First-principles data

According to r2SCAN+rVV10, K₂SnBi₂ (#72) has a total magnetic moment per atom of 0.00 μB/atom. At the rev-vdW-DF2 level, Y₂MgCBr₄ (#164) shows a total magnetic moment per atom of 0.00 μB/atom. According to r2SCAN+rVV10, Na₃AuO (#221) has a total magnetic moment per atom of 0.00 μB/atom. At the DFT (r2SCAN) level, wurtsalt ZnZrN₂ (#156) shows a total magnetic moment per atom of 0.00 μB/atom. According to r2SCAN+D4, TaOCl₂ (#12) has a total magnetic moment per atom of 0.00 μB/atom. According to DFT (r2SCAN), Al15AsO24 (R3) has a total magnetic moment per atom of 0.00 μB/atom. At the r2SCAN+rVV10 level, Ta₂CTe₂ (#164) shows a total magnetic moment per atom of 0.00 μB/atom. At the r2SCAN+rVV10 level, In2TaIF6 (P-3) shows a total magnetic moment per atom of 0.00 μB/atom. At the DFT-LDA level, LaBeGa (P-6m2) shows a total magnetic moment per atom of 0.00 μB/atom. According to DFT (r2SCAN), Pt3AuZn4 (I4/mmm) has a total magnetic moment per atom of 0.00 μB/atom. According to r2SCAN+rVV10, NaH (#216) has a total magnetic moment per atom of 0.00 μB/atom. At the DFT (r2SCAN) level, Ta₃Al₅C₂ (#164) shows a total magnetic moment per atom of 0.00 μB/atom. At the r2SCAN+rVV10 level, AlSiCN (#156) shows a total magnetic moment per atom of 0.00 μB/atom. At the DFT (r2SCAN) level, AlICl₄ (#15) shows a total magnetic moment per atom of 0.00 μB/atom. At the r2SCAN+rVV10 level, Cs₄GeI₃Br₃ (#161) shows a total magnetic moment per atom of 0.00 μB/atom. According to DFT (r2SCAN), HfGa (#63) has a total magnetic moment per atom of 0.00 μB/atom. According to DFT (r2SCAN), In2PO2N (Cmc21) has a total magnetic moment per atom of 0.00 μB/atom. At the r2SCAN+rVV10 level, PtGa₄Ge₃Te₆ (#164) shows a total magnetic moment per atom of 0.00 μB/atom. According to r2SCAN+rVV10, TiSb₂O₆ (#146) has a total magnetic moment per atom of 0.00 μB/atom. At the DFT (r2SCAN) level, Zr₂Os (#164) shows a total magnetic moment per atom of 0.33 μB/atom. At the r2SCAN+D4 level, LiBiOS (#129) shows a total magnetic moment per atom of 0.00 μB/atom. According to DFT (r2SCAN), V₃Fe₃C (#227) has a total magnetic moment per atom of 0.66 μB/atom. At the hybrid DFT (HSE06) level, Li3BN2 (P42/mnm) shows a total magnetic moment per atom of 0.00 μB/atom. At the DFT (r2SCAN) level, La2Ti2O7 (P21) shows a total magnetic moment per atom of 0.00 μB/atom. According to r2SCAN+D4, ThSbTe (#71) has a total magnetic moment per atom of 0.00 μB/atom. According to r2SCAN+rVV10, SbAsO₃ (#15) has a total magnetic moment per atom of 0.00 μB/atom. At the r2SCAN+rVV10 level, c-BP shows a total magnetic moment per atom of 0.00 μB/atom. According to r2SCAN+rVV10, BaBiO₂I (#63) has a total magnetic moment per atom of 0.00 μB/atom. According to DFT (r2SCAN), Al2CO (R-3m) has a total magnetic moment per atom of 0.00 μB/atom. According to DFT (PBEsol), PdTe₅ (#164) has a total magnetic moment per atom of 0.00 μB/atom. At the DFT (PBEsol) level, LiRhH₃ (#221) shows a total magnetic moment per atom of 0.00 μB/atom. According to DFT (r2SCAN), Ac₃Hf₂N₆ (#139) (remark: the magnetic order is undecided) has a total magnetic moment per atom of 0.09 μB/atom.